DFT results

DFT-HSE06 predicts that a neutral Pd vacancy (next to 12 Au) in Pd3Au7 [C2/m] (30-atom cell) has an electronic DOS in a window of about ±0.4 eV centered on the Fermi energy of 0.259 states/eV per atom. DFT-r2SCAN gives Pd8Zn3P2 [Cmmm] an electronic DOS in a window of about ±0.4 eV centered on the Fermi energy of 0.255 states/eV per atom. DFT-HSE06 predicts that B on the C site (B(C)) (site 1 of 3) in Ti2W2AlC3 [P63mc] (dopant: B, 16.7%) has an electronic DOS in a window of about ±0.4 eV centered on the Fermi energy of 0.175 states/eV per atom. DFT-r2SCAN predicts that MgLa2Rh3Ge4 [P-4m2] has an electronic DOS in a window of about ±0.4 eV centered on the Fermi energy of 0.589 states/eV per atom. DFT-PBEsol predicts that In on the Si site (In(Si)) in PtNiSi [P4/nmm] (site fraction 1/8) has an electronic DOS in a window of about ±0.4 eV centered on the Fermi energy of 0.196 states/eV per atom. DFT-HSE06 predicts that Co on the Cu site (Co(Cu)) in ordered CuGa0.5Al1.5 [P-4m2] (site fraction 1/8) has an electronic DOS in a window of about ±0.4 eV centered on the Fermi energy of 0.277 states/eV per atom. OFR2 predicts that the neutral B vacancy (V(B)) in W2RuB2 [P4/mbm] (30-site supercell) has an electronic DOS in a window of about ±0.4 eV centered on the Fermi energy of 0.611 states/eV per atom. DFT-PBEsol predicts that Zr on the Y site (Zr(Y)) in Y2AuIn8 [Cmmm] (site fraction 1/6) has an electronic DOS in a window of about ±0.4 eV centered on the Fermi energy of 0.442 states/eV per atom. DFT-HSE06 gives vanadium on the Mo site (11-fold site) in Mo3Al8 [C2/m] (site fraction 1/9) an electronic DOS in a window of about ±0.4 eV centered on the Fermi energy of 0.147 states/eV per atom. DFT-r2SCAN predicts that Pd on the Co site (Pd(Co)) in Co2ZnGe [P4/mmm] (site fraction 1/16) (remark: doubtful: the cells may be in different spin or electronic states, so their differences needn't come from the stated change) has an electronic DOS in a window of about ±0.4 eV centered on the Fermi energy of 0.484 states/eV per atom. GFN1-xTB (tight binding) gives Te on the Se site (Te(Se)) (next to 1 Nb and 2 Zr) in a sheet of Zr2NbSe6 (site fraction 1/18) (remark: doubtful: the cells may differ in a second way, such as a distortion that only some of them made, so their differences needn't come from the stated change) an electronic DOS in a window of about ±0.4 eV centered on the Fermi energy of 0.703 states/eV per atom. DFT-r2SCAN predicts that Ca6YSe8 [Fm-3m] has an electronic DOS in a window of about ±0.4 eV centered on the Fermi energy of 0.400 states/eV per atom. DFT-r2SCAN gives Ta2Nb3Mo [Amm2] an electronic DOS in a window of about ±0.4 eV centered on the Fermi energy of 1.139 states/eV per atom and a mixing energy relative to Nb5Mo and Ta5Mo in the Cmmm structure of 3.129 meV per atom. DFT-PBEsol predicts that the neutral Al vacancy (V(Al)) (site 2 of 10) in CoAl5 [P3m1] (48-site supercell) has an electronic DOS in a window of about ±0.4 eV centered on the Fermi energy of 0.516 states/eV per atom, a spin polarization ratio near the Fermi energy of -13.67 %, a net spin magnetization integrated over the cell of 4.609 μ_B and a maximum site-projected spin moment of 0.752 μ_B. r2SCAN+SOC gives the neutral Ga vacancy (V(Ga)) (site 2 of 3) in Ca4MgGa3 [P4/mmm] (32-site supercell) an electronic DOS in a window of about ±0.4 eV centered on the Fermi energy of 0.474 states/eV per atom. DFT-r2SCAN gives TaMoS2Se2 [P3m1] an electronic DOS in a window of about ±0.4 eV centered on the Fermi energy of 0.339 states/eV per atom. HISS gives ordered LaFeSi0.5Ge1.5 [Pm] an electronic DOS in a window of about ±0.4 eV centered on the Fermi energy of 0.341 states/eV per atom. rMS-RPBEl gives As on the Ga site (As(Ga)) in niobium gallium carbide MAX phase [P63/mmc] (site fraction 1/8) an electronic DOS in a window of about ±0.4 eV centered on the Fermi energy of 0.424 states/eV per atom. DFT-r2SCAN gives Cd on the Al site (Cd(Al)) (next to 5 Al, 4 Ni, 4 Ru and 1 Ti) in TiRu2NiAl2 [P4mm] (site fraction 1/8) an electronic DOS in a window of about ±0.4 eV centered on the Fermi energy of 0.416 states/eV per atom. DFT-r2SCAN gives Cl on the S site (Cl(S)) in Zr3S [Cmcm] (site fraction 1/6) an electronic DOS in a window of about ±0.4 eV centered on the Fermi energy of 0.663 states/eV per atom. MS-B86bl gives La2AgCu3Al4 [P-4m2] an electronic DOS in a window of about ±0.4 eV centered on the Fermi energy of 0.627 states/eV per atom. DFT-r2SCAN gives Nb3Mo [P4/mmm] an electronic DOS in a window of about ±0.4 eV centered on the Fermi energy of 1.102 states/eV per atom. SOGGA gives In on the Mo site (In(Mo)) in Cr3Si-type trimolybdenum silicide (site fraction 1/24) an electronic DOS in a window of about ±0.4 eV centered on the Fermi energy of 0.521 states/eV per atom. DFT-HSE06 gives Ti4CoPt3Si4 [Pm] an electronic DOS in a window of about ±0.4 eV centered on the Fermi energy of 0.336 states/eV per atom.